Relaxed structures from a DFT study of Ta on Si's site at the C core of the 90° Shockley partial in SiC (F-43m)

They can include metastable forms and reference structures, such as a clean host or a free molecule. Learned potentials proposed many of the starting structures, and made any amorphous part.

The defect in the dipole's cell (C288Si287Ta, charge +1), relaxed in r2SCAN:
576
Lattice="15.0888 -15.1411 0.0158 16.9147 15.1411 -0.0209 0 0 12.3218" pbc="T T T"
Si 17.463 -12.285 0.012
C 12.064 -10.412 0.011
Si 13.846 -9.775 0.01
C 8.445 -7.881 0.013
C 13.827 -7.881 0.006
Si 15.612 -7.253 0.006
C 15.645 -5.363 0.005
C 20.928 -5.383 0.007
Si 22.7 -4.792 0.024
Si 6.6 -4.691 0.01
Si 17.432 -4.736 0.003
C 22.753 -2.902 0.027
C 27.849 -2.919 0.012
C 6.524 -2.803 0.005
C 17.535 -2.846 0
Si 2.875 -2.194 0.011
Si 14.03 -2.197 0.002
C 2.617 -0.308 0.033
C 14.288 -0.314 0.003
Si 0.815 0.322 0.006
Si 6.051 0.362 0.016
C 16.267 2.211 -0.001
C 27.307 2.157 0.025
Si 18.061 2.843 -0.001
Si 29.072 2.833 0.004
Si 12.82 2.899 -0.001
C 18.149 4.733 -0.002
C 23.553 4.679 0.021
C 12.865 4.765 0.005
Si 25.361 5.335 0.003
Si 14.626 5.378 0.002
Si 19.942 5.358 0.004
C 9.34 7.242 -0.003
C 14.635 7.256 0.005
C 19.965 7.253 -0.001
Si 11.104 7.85 0.019
Si 16.398 7.889 -0.002
Si 21.751 7.896 0.007
C 11.082 9.715 0.049
C 16.363 9.775 -0.004
C 21.73 9.792 -0.006
Si 12.829 10.352 0.008
Si 18.127 10.41 -0.008
C 18.031 12.299 -0.015
Si 14.476 12.905 -0.014
Si 10.911 0.501 0.138
Si 23.549 2.755 0.107
Si 24.524 -2.338 0.184
C 25.066 -0.516 0.633
Si 8.811 0.506 1.166
C 26.599 -0.499 1.328
C 9.409 -2.732 1.448
C 14.744 -10.405 1.549
C 20.033 -10.367 1.53
Si 16.512 -9.77 1.547
C 11.133 -7.885 1.545
C 16.494 -7.884 1.545
C 21.777 -7.883 1.538
Si 12.934 -7.251 1.547
Si 18.264 -7.252 1.544
C 12.967 -5.351 1.547
C 18.293 -5.369 1.543
C 7.55 -5.297 1.545
Si 20.067 -4.756 1.546
Si 9.368 -4.658 1.507
Si 14.773 -4.729 1.546
C 20.148 -2.87 1.54
C 14.877 -2.836 1.547
Si 11.336 -2.15 1.526
Si 16.693 -2.205 1.539
C 22.171 -0.383 1.489
C 16.932 -0.318 1.525
Si 18.753 0.309 1.498
Si 30.182 0.312 1.517
C 3.264 2.229 1.533
C 13.642 2.22 1.541
C 18.957 2.199 1.524
C 8.447 2.319 1.465
Si 20.787 2.808 1.533
Si 4.985 2.904 1.516
Si 10.198 2.947 1.524
Si 15.416 2.851 1.541
C 15.492 4.738 1.541
C 20.845 4.71 1.537
C 26.248 4.666 1.537
C 10.219 4.796 1.538
Si 6.698 5.401 1.507
Si 11.987 5.381 1.544
Si 17.269 5.37 1.539
C 17.289 7.26 1.539
C 22.667 7.253 1.544
Si 13.747 7.873 1.547
Si 19.067 7.894 1.538
C 19.04 9.788 1.534
Si 15.463 10.395 1.537
Si 20.819 10.435 1.533
C 15.372 12.28 1.527
Si 17.111 12.93 1.525
C 16.891 14.821 1.521
C 13.067 -12.935 1.555
Si 14.827 -12.294 1.554
Si 11.14 -9.8 1.551
Si 23.547 -7.296 1.551
Si 7.546 -7.227 1.556
C 23.543 -5.447 1.56
Si 25.293 -4.845 1.63
C 3.824 -2.812 1.554
Si 21.921 -2.277 1.556
Si 26.971 -2.336 1.562
Si 5.61 -2.143 1.567
C 5.337 -0.257 1.613
C 11.753 -0.299 1.589
Si 3.483 0.344 1.564
Si 13.495 0.329 1.559
Si 26.286 2.729 1.557
Si 22.651 5.334 1.565
C 11.988 7.244 1.557
C 13.714 9.749 1.551
C 25.268 -3.002 1.724
C 24.391 2.102 1.674
Si 23.919 0.223 1.88
C 9.089 -0.277 2.892
Si 8.6 -2.103 3.02
C 29.28 -0.335 3.016
Si 21.335 0.266 3.018
Si 27.408 0.263 2.972
Si 7.578 2.947 3.014
C 7.58 4.801 3.042
C 15.723 -12.926 3.091
Si 17.471 -12.286 3.093
C 12.055 -10.421 3.088
C 17.399 -10.402 3.087
Si 13.841 -9.78 3.087
Si 19.153 -9.761 3.081
C 8.443 -7.882 3.093
C 13.826 -7.886 3.085
C 19.134 -7.888 3.082
Si 15.611 -7.256 3.084
Si 20.897 -7.276 3.08
Si 10.24 -7.227 3.082
C 15.646 -5.366 3.084
C 20.904 -5.417 3.085
C 10.257 -5.301 3.069
Si 22.67 -4.849 3.093
Si 12.082 -4.702 3.086
Si 17.432 -4.736 3.083
Si 6.652 -4.634 3.091
C 22.676 -3.02 3.091
C 27.851 -2.904 3.109
C 12.163 -2.805 3.095
C 17.534 -2.848 3.08
C 6.646 -2.669 3.09
Si 2.867 -2.196 3.088
Si 14.022 -2.191 3.09
Si 19.322 -2.226 3.077
C 2.625 -0.306 3.088
C 14.293 -0.307 3.111
C 19.543 -0.336 3.055
Si 0.827 0.323 3.072
Si 10.861 0.347 3.09
Si 16.098 0.323 3.085
C 11.011 2.238 3.059
C 16.281 2.212 3.076
C 21.656 2.157 3.091
C 27.25 2.164 3.07
C 5.823 2.352 3.068
Si 18.079 2.842 3.07
Si 29.043 2.821 3.063
Si 12.784 2.855 3.075
C 12.844 4.736 3.083
C 18.156 4.736 3.075
C 23.546 4.684 3.122
Si 25.356 5.333 3.083
Si 9.343 5.399 3.073
Si 14.614 5.364 3.081
Si 19.951 5.362 3.078
C 14.628 7.246 3.085
C 9.339 7.252 3.083
C 19.976 7.266 3.076
Si 11.107 7.845 3.104
Si 16.393 7.884 3.079
Si 21.769 7.911 3.079
C 11.092 9.698 3.134
C 16.359 9.771 3.077
C 21.761 9.831 3.072
Si 12.828 10.356 3.098
Si 18.123 10.408 3.072
C 18.026 12.296 3.065
Si 14.468 12.916 3.059
Si 6.014 0.502 3.215
Si 23.528 2.762 3.186
Si 24.357 -2.352 3.272
C 23.84 -0.514 3.739
Si 8.106 0.511 4.25
C 22.3 -0.503 4.406
C 8.437 2.321 4.549
C 13.047 -12.938 4.623
Si 14.818 -12.299 4.628
C 14.74 -10.409 4.628
C 20.032 -10.364 4.63
Si 11.157 -9.776 4.627
Si 16.509 -9.774 4.626
C 11.143 -7.871 4.621
C 16.491 -7.887 4.625
C 21.779 -7.88 4.621
Si 18.261 -7.256 4.622
Si 23.548 -7.285 4.638
Si 7.544 -7.226 4.632
Si 12.94 -7.246 4.624
C 12.973 -5.351 4.621
C 18.288 -5.376 4.623
C 23.545 -5.429 4.646
C 7.549 -5.299 4.63
Si 20.06 -4.77 4.623
Si 9.365 -4.66 4.621
Si 14.776 -4.729 4.623
C 20.134 -2.894 4.621
C 3.807 -2.829 4.622
C 14.884 -2.84 4.623
C 9.402 -2.734 4.618
Si 21.903 -2.333 4.611
Si 26.962 -2.273 4.637
Si 11.293 -2.152 4.65
Si 16.695 -2.206 4.62
Si 5.575 -2.143 4.627
C 26.732 -0.377 4.557
C 16.935 -0.319 4.619
Si 3.421 0.336 4.647
Si 13.43 0.34 4.645
Si 18.735 0.313 4.6
Si 30.158 0.309 4.574
C 3.257 2.229 4.623
C 13.63 2.222 4.618
C 18.943 2.205 4.613
Si 15.413 2.848 4.612
Si 20.765 2.822 4.611
Si 26.347 2.814 4.635
Si 4.981 2.909 4.62
Si 10.192 2.902 4.598
C 15.49 4.735 4.619
C 20.837 4.722 4.621
C 26.283 4.715 4.619
C 10.215 4.768 4.609
Si 6.7 5.399 4.593
Si 11.982 5.37 4.626
Si 17.268 5.368 4.615
Si 22.642 5.353 4.635
C 11.987 7.236 4.639
C 17.287 7.257 4.617
C 22.663 7.265 4.624
Si 13.747 7.867 4.628
Si 19.066 7.89 4.615
C 13.717 9.742 4.63
C 19.036 9.782 4.611
Si 15.463 10.396 4.617
Si 20.813 10.427 4.61
C 15.371 12.287 4.605
Si 17.112 12.932 4.603
C 16.891 14.825 4.586
Si 25.301 -4.828 4.687
C 25.278 -2.971 4.746
C 5.164 -0.282 4.682
C 11.571 -0.269 4.693
C 24.559 2.147 4.736
Si 24.987 0.262 4.956
C 7.825 -0.284 5.96
Si 21.503 0.252 6.044
C 10.273 -5.325 6.149
Si 8.319 -2.135 6.092
C 19.628 -0.339 6.102
C 29.362 -0.338 6.13
Si 16.082 0.322 6.148
Si 27.573 0.264 6.087
C 21.686 2.156 6.132
C 5.875 2.256 6.144
Si 18.058 2.844 6.143
Si 7.588 2.934 6.102
C 7.58 4.79 6.128
Si 9.344 5.386 6.148
C 18.031 12.299 6.146
Si 14.473 12.907 6.146
C 15.713 -12.926 6.171
Si 17.463 -12.285 6.172
C 12.062 -10.411 6.168
C 17.398 -10.397 6.168
Si 13.846 -9.774 6.169
Si 19.151 -9.743 6.162
C 8.445 -7.876 6.174
C 13.827 -7.881 6.166
C 19.139 -7.87 6.163
Si 15.612 -7.253 6.166
Si 20.908 -7.257 6.161
Si 10.246 -7.234 6.162
C 15.645 -5.363 6.165
C 20.928 -5.383 6.166
Si 22.7 -4.792 6.183
Si 6.6 -4.69 6.169
Si 12.092 -4.713 6.161
Si 17.432 -4.736 6.163
C 22.751 -2.902 6.186
C 27.846 -2.914 6.173
C 6.524 -2.802 6.165
C 12.193 -2.822 6.16
C 17.536 -2.846 6.161
Si 2.875 -2.194 6.171
Si 14.03 -2.197 6.162
Si 19.332 -2.226 6.152
C 2.617 -0.308 6.193
C 14.287 -0.314 6.162
Si 0.814 0.322 6.166
Si 6.051 0.362 6.177
C 16.265 2.211 6.153
C 27.283 2.164 6.162
C 11.069 2.347 6.153
Si 23.53 2.782 6.189
Si 29.062 2.835 6.152
Si 12.82 2.899 6.159
C 18.148 4.734 6.156
C 23.549 4.696 6.178
C 12.866 4.765 6.166
Si 25.359 5.343 6.157
Si 14.626 5.378 6.162
Si 19.941 5.36 6.156
C 9.341 7.242 6.158
C 14.636 7.256 6.167
C 19.964 7.256 6.158
Si 11.104 7.851 6.181
Si 16.398 7.889 6.159
Si 21.749 7.902 6.156
C 11.082 9.717 6.211
C 16.363 9.775 6.157
C 21.729 9.797 6.152
Si 12.828 10.355 6.169
Si 18.127 10.411 6.152
Si 24.518 -2.326 6.335
Si 10.911 0.502 6.298
C 25.056 -0.483 6.782
Si 8.812 0.506 7.327
C 26.589 -0.486 7.485
C 9.41 -2.73 7.608
C 8.448 2.319 7.627
C 13.061 -12.934 7.708
Si 14.824 -12.294 7.711
C 14.743 -10.405 7.709
C 20.033 -10.367 7.691
Si 11.151 -9.791 7.709
Si 16.512 -9.771 7.708
C 11.137 -7.879 7.706
C 16.493 -7.885 7.706
C 21.777 -7.882 7.699
Si 18.264 -7.253 7.704
Si 23.547 -7.295 7.711
Si 7.547 -7.219 7.714
Si 12.937 -7.249 7.707
C 18.291 -5.372 7.704
C 23.543 -5.444 7.721
C 7.55 -5.293 7.706
C 12.968 -5.35 7.707
Si 20.065 -4.761 7.706
Si 9.369 -4.655 7.667
Si 14.772 -4.729 7.706
C 20.143 -2.876 7.701
C 3.824 -2.811 7.715
C 14.875 -2.837 7.707
Si 21.915 -2.29 7.714
Si 26.967 -2.328 7.72
Si 16.689 -2.208 7.699
Si 5.61 -2.142 7.728
Si 11.337 -2.15 7.686
C 22.153 -0.395 7.654
C 11.753 -0.299 7.749
C 16.923 -0.32 7.684
Si 3.483 0.344 7.725
Si 13.495 0.329 7.718
Si 18.738 0.304 7.652
Si 30.179 0.312 7.674
C 3.263 2.229 7.694
C 13.642 2.22 7.7
C 18.928 2.197 7.674
Si 20.744 2.802 7.66
Si 26.329 2.754 7.704
Si 4.985 2.904 7.677
Si 10.198 2.947 7.685
Si 15.416 2.85 7.698
C 15.493 4.737 7.701
C 20.841 4.708 7.696
C 26.259 4.68 7.694
C 10.219 4.796 7.699
Si 6.698 5.401 7.668
Si 11.988 5.381 7.705
Si 17.269 5.37 7.698
Si 22.638 5.364 7.695
C 11.989 7.244 7.718
C 17.289 7.26 7.7
C 22.662 7.272 7.697
Si 13.747 7.873 7.708
Si 19.068 7.894 7.697
C 13.714 9.75 7.711
C 19.04 9.788 7.695
Si 15.463 10.395 7.698
Si 20.819 10.435 7.693
C 15.372 12.281 7.686
Si 17.111 12.931 7.685
C 16.889 14.822 7.681
Si 25.292 -4.839 7.788
C 5.337 -0.256 7.774
C 24.433 2.127 7.765
C 25.262 -2.99 7.879
Si 23.889 0.189 8.048
C 9.09 -0.276 9.053
Si 27.412 0.261 9.131
C 12.059 -10.419 9.248
C 17.399 -10.402 9.247
Si 13.845 -9.779 9.248
Si 19.153 -9.761 9.242
C 13.827 -7.886 9.246
C 19.134 -7.889 9.243
Si 15.611 -7.257 9.246
Si 20.897 -7.277 9.241
Si 10.249 -7.218 9.243
C 15.644 -5.368 9.245
C 20.904 -5.417 9.246
C 10.26 -5.296 9.23
Si 12.084 -4.699 9.247
Si 17.428 -4.741 9.244
C 17.525 -2.855 9.241
Si 2.868 -2.196 9.249
Si 19.308 -2.242 9.238
Si 8.601 -2.102 9.181
C 19.509 -0.359 9.214
C 2.625 -0.307 9.248
C 29.282 -0.335 9.175
Si 21.28 0.218 9.176
Si 0.827 0.323 9.232
Si 16.093 0.322 9.245
C 21.518 2.097 9.233
C 11.012 2.237 9.22
C 16.275 2.21 9.237
C 27.261 2.164 9.229
C 5.823 2.352 9.229
Si 18.068 2.841 9.229
Si 29.055 2.823 9.224
Si 7.578 2.947 9.175
Si 12.785 2.855 9.236
C 12.845 4.736 9.244
C 18.155 4.734 9.236
C 7.581 4.802 9.203
Si 9.343 5.399 9.234
Si 14.615 5.363 9.242
Si 19.948 5.361 9.236
Si 25.389 5.361 9.24
C 14.628 7.245 9.245
C 9.339 7.253 9.244
C 19.976 7.264 9.237
Si 16.394 7.883 9.24
Si 21.766 7.915 9.24
C 16.36 9.77 9.237
C 21.762 9.832 9.234
Si 18.124 10.408 9.233
C 18.026 12.296 9.225
Si 14.469 12.916 9.219
C 15.72 -12.926 9.25
Si 17.47 -12.286 9.253
C 8.454 -7.867 9.254
Si 22.669 -4.85 9.255
Si 6.652 -4.632 9.252
C 22.675 -3.019 9.254
C 27.85 -2.902 9.265
C 12.164 -2.803 9.256
C 6.646 -2.668 9.252
Si 14.02 -2.19 9.251
C 14.29 -0.308 9.272
Si 10.861 0.347 9.251
C 23.557 4.775 9.259
Si 11.107 7.847 9.263
C 11.091 9.702 9.292
Si 12.828 10.357 9.256
Si 24.356 -2.356 9.433
Si 6.014 0.502 9.376
Ta 23.499 2.721 9.419
C 23.823 -0.493 9.928
Si 8.106 0.511 10.411
C 22.286 -0.503 10.567
C 26.746 -0.387 10.72
Si 30.162 0.309 10.735
C 8.438 2.321 10.71
C 16.893 14.824 10.746
C 13.049 -12.938 10.787
Si 14.82 -12.299 10.79
C 14.74 -10.409 10.79
C 20.031 -10.364 10.791
Si 11.165 -9.775 10.791
Si 16.51 -9.774 10.788
C 11.145 -7.87 10.783
C 16.491 -7.887 10.787
C 21.779 -7.88 10.782
Si 18.261 -7.257 10.784
Si 23.548 -7.286 10.799
Si 7.548 -7.223 10.796
Si 12.942 -7.245 10.785
C 12.973 -5.351 10.782
C 18.287 -5.378 10.785
C 23.545 -5.429 10.807
C 7.55 -5.299 10.792
Si 20.059 -4.772 10.785
Si 25.301 -4.829 10.847
Si 9.366 -4.659 10.783
Si 14.775 -4.73 10.785
C 20.131 -2.897 10.782
C 3.807 -2.831 10.784
C 14.881 -2.841 10.785
C 9.402 -2.733 10.779
Si 21.9 -2.337 10.777
Si 26.968 -2.28 10.799
Si 11.294 -2.152 10.811
Si 16.691 -2.209 10.782
Si 5.575 -2.144 10.789
C 5.163 -0.283 10.842
C 16.927 -0.321 10.782
Si 3.42 0.336 10.807
Si 13.43 0.34 10.808
Si 18.721 0.305 10.766
C 3.256 2.229 10.783
C 13.631 2.221 10.781
C 18.92 2.2 10.781
Si 15.414 2.847 10.777
Si 20.726 2.814 10.793
Si 26.404 2.806 10.82
Si 4.981 2.909 10.781
Si 10.192 2.901 10.758
C 15.49 4.735 10.781
C 20.836 4.715 10.781
C 26.289 4.71 10.78
C 10.215 4.767 10.769
Si 6.7 5.399 10.754
Si 11.982 5.37 10.786
Si 17.269 5.366 10.778
Si 22.634 5.364 10.819
C 11.987 7.236 10.799
C 17.288 7.256 10.779
C 22.662 7.269 10.789
Si 13.747 7.867 10.787
Si 19.066 7.888 10.778
C 13.717 9.742 10.789
C 19.036 9.78 10.773
Si 15.463 10.396 10.777
Si 20.813 10.425 10.773
C 15.371 12.286 10.764
Si 17.112 12.932 10.763
C 25.279 -2.97 10.906
C 11.572 -0.268 10.855
C 24.662 2.085 11.013
Si 25.021 0.217 11.164
C 7.825 -0.284 12.121
Si 21.499 0.251 12.212
C 15.714 -12.927 12.333
C 17.398 -10.397 12.329
Si 19.151 -9.744 12.324
C 19.139 -7.87 12.324
Si 20.908 -7.257 12.323
Si 10.246 -7.237 12.324
C 10.272 -5.327 12.31
Si 12.091 -4.713 12.323
C 12.193 -2.823 12.322
Si 19.332 -2.226 12.315
Si 8.319 -2.136 12.254
C 19.627 -0.34 12.262
C 29.371 -0.341 12.292
Si 16.083 0.322 12.314
Si 27.587 0.258 12.257
C 21.691 2.154 12.287
C 5.875 2.256 12.305
C 11.069 2.347 12.314
Si 7.588 2.934 12.262
C 7.579 4.79 12.289
Si 9.344 5.386 12.308
